Simulation summary

Within rVV10, ZrSeTe [P63mc] (on the lattice of MoSeTe) is found to have an electronic density of states near the Fermi level (within about 0.2 eV) of 0.978 states/eV per atom, a C11 of 11.73 GPa, a C12 of 107.5 GPa, a C13 of 52.99 GPa, a C33 of 121.4 GPa and a C44 of 9.08 GPa.
HfZrTiN3 [P3m1] (+2% uniaxial strain along [0001], other dimensions held) was studied in GGA-PBEsol, where its electronic density of states near the Fermi level (within about 0.2 eV) equals 0.348 states/eV per atom, its E_strain equals 5.746 meV per atom and its uniaxial stress (+ tensile, − compressive) equals 8.649 GPa.
Within GGA-PBE, As1 Nb1 S4 [P-6m2] is found to have an electronic density of states near the Fermi level (within about 0.2 eV) of 0.670 states/eV per atom.
Within GGA-PBEsol, C2 Si1 W1 [P3m1] is found to have an electronic density of states near the Fermi level (within about 0.2 eV) of 0.269 states/eV per atom, a Fermi velocity averaged over the Fermi surface of 4.620 10⁵ m/s, a shear modulus (VRH average) of 111.0 GPa, a VRH Young's modulus of 287.7 GPa, a C11 of 412.6 GPa and a C12 of 136.2 GPa.
Within r²SCAN, Li1 Na1 O2 [P4/mmm] is found to have an electronic density of states near the Fermi level (within about 0.2 eV) of 1.995 states/eV per atom and a Fermi velocity averaged over the Fermi surface of 1.190 10⁵ m/s.
Li3 Sn1 Zn1 [R3m] (+3.6% axial strain in the [0001] direction) was studied in r²SCAN, where its electronic density of states near the Fermi level (within about 0.2 eV) equals 0.206 states/eV per atom.
C2 N2 Ta3 W1 [Cm] (under biaxial strain of +2.4% in the (100) plane, other dimensions fixed) was studied in GGA-PBE, where its electronic density of states near the Fermi level (within about 0.2 eV) equals 0.420 states/eV per atom, its E_strain equals 30.05 meV per atom and its mean in-plane normal stress in the tension-positive convention equals 17.37 GPa.
S2 Se2 Sn1 Zr1 [Cm] (biaxial ε∥ = +1.2%, (100) plane) was studied in r2SCAN+D3(BJ) (remark: doubtful), where its electronic density of states near the Fermi level (within about 0.2 eV) equals 0.077 states/eV per atom.
HfWTi2Si4 [Pm] (-1% uniaxial strain along [010]) was studied in GGA-PBEsol, where its electronic density of states near the Fermi level (within about 0.2 eV) equals 0.529 states/eV per atom, its E_strain equals 0.729 meV per atom and its uniaxial stress (+ tensile, − compressive) equals -1.623 GPa.
PtPdAuCd [P2/m] (-1.5% biaxial strain in the (001) plane) was studied in GGA-PBEsol, where its electronic density of states near the Fermi level (within about 0.2 eV) equals 0.476 states/eV per atom, its Fermi velocity averaged over the Fermi surface equals 6.040 10⁵ m/s, its E_strain equals 7.367 meV per atom and its mean in-plane normal stress in the tension-positive convention equals -4.878 GPa.
Within r²SCAN, Mo1 N2 Nb1 [P-3m1] (at a pressure of 10 GPa) is found to have an electronic density of states near the Fermi level (within about 0.2 eV) of 0.357 states/eV per atom.
Within PBE+D3(BJ), Nb1 Sb1 Te4 [P-6m2] (uniaxially strained by +2.4% along [1-100], zero transverse strain) is found to have an electronic density of states near the Fermi level (within about 0.2 eV) of 0.880 states/eV per atom, an E_strain of 2.307 meV per atom and a uniaxial stress (+ tensile, − compressive) of 1.137 GPa.